Calculated properties

## amorphous HfO2 with 6.7 OH per nm², reaction O-[C4H12NSi]* + Hf(OiPr)4 → O-Hf(OiPr)3* + [C4H12NSi]OiPr (Hf(OiPr)4 = tetraisopropoxohafnium) at a full inhibitor layer of bis(dimethylamino)dimethylsilane (bound by SiMe2(NMe2)2 + H* → SiC4H12N* + C2H7N; 1.7 per nm²), less one molecule per cell,, 1.19 nm² cell
ωB97M-V//r2SCAN+rVV10 results
remark: not checked against measurements; crowded by its periodic images; one patch of a glass that a learned potential made
ΔE‡ (from the adsorbed state): 1.48 eV

## low-cristobalite SiO2(101) carrying 4.9 single (non-geminal) silanols per nm², reaction O-H* + RuCp2 → O-Ru(C5H5)* + CpH (RuCp2 = bis(cyclopentadienyl)ruthenium), 1.63 nm² supercell, gas pressure 10 Pa
transition-state theory on r2SCAN+rVV10 results
remark: this method missed its lab check on sticking probabilities
Arrhenius activation energy at 250 °C, relative to the adsorbed state: 1.82 eV
log10 of the prefactor of the reaction from the adsorbed state in s⁻¹ at 250 °C: 12.5
log10 of the surface reaction rate constant relative to the adsorbed state, k in s⁻¹, T = 250 °C: -5.0
log10 k_r (reverse reaction, k_r in s⁻¹) at 250 °C: 7.3
log10 of the forward turnover frequency in s⁻¹ at 250 °C, neglecting the reverse reaction: -10.5

## clean cobalt (0001) surface, reaction RuCp2 → Ru(C5H5)* + C5H5* (RuCp2 = bis(cyclopentadienyl)ruthenium), surface cell area 0.84 nm²
r2SCAN+rVV10 results
remark: not checked against measurements
reaction energy with the products still adsorbed, referenced to the separated reactants: -1.98 eV

## Mo(110)-(2×1)-O (0.5 ML, threefold hollow sites), reaction Hf(NMe2)4 → HfC6H18N3* + C2H6N* (Hf(NMe2)4 = tetrakis(dimethylamido)hafnium) at a full inhibitor layer of (dimethylamino)trimethylsilane (bound by SiMe3(NMe2) → SiC3H9* + C2H6N*; 1.1 per nm²), surface cell area 1.82 nm²
r2SCAN+rVV10 results
remark: not checked against measurements; the inhibitors move aside, over an unknown barrier
reaction energy with the products still adsorbed, referenced to the separated reactants: -1.62 eV

## clean (100) surface of TiN, reaction GaMe3 → GaMe2* + Me* (GaMe3 = trimethylgallium) at a full inhibitor layer of aniline (bound by aniline → C6H6N* + ½ H2; 4.5 per nm²), less one molecule per cell,, surface cell area 1.78 nm²
optB88-vdW//r2SCAN+rVV10 results
remark: not checked against measurements; from a constrained structure, not a true saddle
saddle-point energy relative to the isolated reactants: -0.25 eV
ΔE‡ (from the adsorbed state): 0.66 eV
change in transition-state energy on inhibition, inhibited minus uninhibited, most favourable site on each surface: -0.19 eV

## bare Cu(111), tricarbonyl(trimethylenemethane)ruthenium adsorbed, 0.88 nm² cell
optB88-vdW//r2SCAN+rVV10 results
remark: not checked against measurements; a lower, reacted state exists
E_ads of the molecule (negative = bound): -0.20 eV

## a-MoO3 with 4.1 OH/nm² (Mo native oxide model), reaction O-[C3H9Si]* + Ru(EtCp)2 → O-Ru(EtCp)* + [C3H9Si]EtCp (Ru(EtCp)2 = bis(ethylcyclopentadienyl)ruthenium) at a full inhibitor layer of (dimethylamino)trimethylsilane (bound by SiMe3(NMe2) + H* → SiC3H9* + C2H7N; 2.7 per nm²), less one molecule per cell,, 1.46 nm² supercell, gas pressure 10 Pa
transition-state theory on HSE06-D3(BJ)//r2SCAN+rVV10 results
remark: not checked against measurements; a lower path may exist; a structure isn't fully relaxed; from a constrained structure, not a true saddle; its electronic state is in doubt; one patch of a glass that a learned potential made; the final products' energy is unknown; with estimated vibrations
log10 of the net rate per site in s⁻¹ at 150 °C, ignoring competing reactions: -61.1
log10 of the net rate per site in s⁻¹ at 250 °C, ignoring competing reactions: -49.6
log10 of the net rate per site in s⁻¹ at 350 °C, ignoring competing reactions: -41.8

## bare C54-TiSi2(001), reaction C4H12NSi* → CH3* + C3H9NSi* at a full inhibitor layer of bis(dimethylamino)dimethylsilane (bound by SiMe2(NMe2)2 → SiC4H12N* + C2H6N*; 1.3 per nm²), 1.57 nm² cell
transition-state theory on r2SCAN+rVV10 results
remark: this method missed its lab check on layers' densities and losses; the slab has a lower form; with estimated vibrations
Arrhenius activation energy for the forward reaction (250 °C): 0.98 eV
log10(A/s⁻¹) for the forward reaction at 250 °C: 12.9
decadic logarithm of the rate constant for the forward step in s⁻¹ at 250 °C: 3.4
log10 of the forward turnover frequency in s⁻¹ at 250 °C, neglecting the reverse reaction: 3.4

## amorphous TiO2 carrying chemisorbed O-Ru(EtCp)* (from Ru(EtCp)(NC4H4) + O-H*, pyrrole eliminated), 4.1 OH per nm², reaction Ru(EtCp)* + H2 → RuH(EtCp)* + H* (with that H on an atom that held the fragment), surface cell area 1.46 nm²
rev-vdW-DF2//r2SCAN+rVV10 results
remark: not checked against measurements; one patch of a glass that a learned potential made; the path runs on past a lower product
reaction energy with the products still adsorbed, referenced to the separated reactants: 0.80 eV

## Si0.5Ge0.5(100), with OH on each dimer's Si and H on its Ge, on alternate sides of the row, reaction O-[C3H9Si]* + Ru(EtCp)2 → O-Ru(EtCp)* + [C3H9Si]EtCp (Ru(EtCp)2 = bis(ethylcyclopentadienyl)ruthenium) at a full inhibitor layer of (dimethylamino)trimethylsilane (bound by SiMe3(NMe2) + H* → SiC3H9* + C2H7N; 3.3 per nm²), 1.22 nm² cell, gas at 10 Pa
transition-state theory on rev-vdW-DF2//r2SCAN+rVV10 results
remark: not checked against measurements; from a constrained structure, not a true saddle; one random arrangement of the alloy; with estimated vibrations
log10 of the surface reaction rate constant relative to the adsorbed state, k in s⁻¹, T = 250 °C: -50.0

## Si(100)-(2×1), with one H on each dimer atom, carrying the product of Si-H* + MoO2Cl2 → Si-MoO2Cl* + HCl (with one of its O inserted into a bond of the surface), reaction MoOCl(μ-O)* + H2 → MoHO(μ-O)* + HCl, 1.18 nm² cell, gas at 10 Pa
transition-state theory on r2SCAN+rVV10 results
remark: not checked against measurements; a barrierless path may exist; a lower path may exist; a spin crossing wasn't calculated; the precursor's own reaction is doubtful
Arrhenius activation energy at 250 °C, relative to the adsorbed state: 1.37 eV
log10 of the prefactor of the reaction from the adsorbed state in s⁻¹ at 250 °C: 13.6
log10 of the surface reaction rate constant relative to the adsorbed state, k in s⁻¹, T = 250 °C: 0.3
log10 k_r (reverse reaction, k_r in s⁻¹) at 250 °C: 11.4

## OH-covered wurtzite CoO(0001) (5.7 bridging OH/nm²) as a model for the native oxide on Co, reaction Ru(tmm)(CO)3 → Ru(tmm)(CO)2* + CO (Ru(tmm)(CO)3 = tricarbonyl(trimethylenemethane)ruthenium) at a full inhibitor layer of aniline (bound by aniline + OH* → C6H6N* + H2O; 3.6 per nm²), less one molecule per cell,, 1.40 nm² supercell, gas pressure 10 Pa
transition-state theory on r2SCAN+rVV10 results
remark: not checked against measurements; from a constrained structure, not a true saddle; with estimated vibrations
log10 of the prefactor of the reaction from the adsorbed state in s⁻¹ at 250 °C: 13.0
log10 of the surface reaction rate constant relative to the adsorbed state, k in s⁻¹, T = 250 °C: -0.4

## bare Pt(111), reaction Ru(acac)3 → C15H20O6Ru* + H* (by C-H scission; Ru(acac)3 = tris(acetylacetonato)ruthenium), 1.67 nm² cell
optB88-vdW//r2SCAN+rVV10 results
remark: not checked against measurements; its electronic state is in doubt
reaction energy with the products still adsorbed, referenced to the separated reactants: -2.38 eV

## hydroxylated monoclinic ZrO2(-111), with 4.5 bridging OH per nm², carrying the product of O-H* + Mo(NtBu)2(NMe2)2 → O-Mo(NtBu)2(NMe2)* + HNMe2, reaction Mo(NtBu)2(NMe2)* + H2 → MoH(NtBu)(NHtBu)(NMe2)*, 1.33 nm² supercell, gas pressure 10 Pa
transition-state theory on r2SCAN+rVV10 results
remark: not checked against measurements; with estimated vibrations
log10 of the prefactor of the reaction from the adsorbed state in s⁻¹ at 250 °C: 10.4
log10 of the surface reaction rate constant relative to the adsorbed state, k in s⁻¹, T = 250 °C: -5.8

## amorphous Al2O3 with 7.2 OH per 100 Å² of surface, reaction O-H* + MoCl5 → O-MoCl4* + HCl at a full inhibitor layer of octylphosphonic acid (bound by OctPO3H2 → OctPO3H2*; 4.5 per nm²), less one molecule per cell,, 1.11 nm² supercell, gas pressure 10 Pa
transition-state theory on r2SCAN+rVV10 results
remark: not checked against measurements; from a constrained structure, not a true saddle; one patch of a glass that a learned potential made; the reference layer relaxed to a lower form; the slab has a lower form; the true top may be higher; with estimated vibrations
log10 of the prefactor of the reaction from the adsorbed state in s⁻¹ at 400 °C: 10.3
log10 of the surface reaction rate constant relative to the adsorbed state, k in s⁻¹, T = 400 °C: 1.7

## amorphous InGaZnO4 with 6.9 OH per 100 Å² of surface, reaction O-H* + Hf(MeCp)2Me(OMe) → O-Hf(MeCp)2Me* + MeOH (Hf(MeCp)2Me(OMe) = methoxo(methyl)bis(methylcyclopentadienyl)hafnium), surface cell area 1.16 nm²
r2SCAN+rVV10 results
remark: one patch of a glass that a learned potential made; the slab has a lower form
d_TS(H–O) of the bond formed in the reaction: 1.22 Å
d_TS(Hf–O) of the bond formed in the reaction: 2.16 Å
d_TS(O–H) of the bond cleaved in the reaction: 1.16 Å
d_TS(Hf–O) of the bond cleaved in the reaction: 2.41 Å
lower limit on the imaginary-mode wavenumber at the TS: 333 cm^-1
ZPE correction to E_TS (reference: separated reactants): -0.02 eV